tetragonal As2 Mg4 Se1 (P4/mmm) by DFT-LDA => computed energy band gap 0.00 eV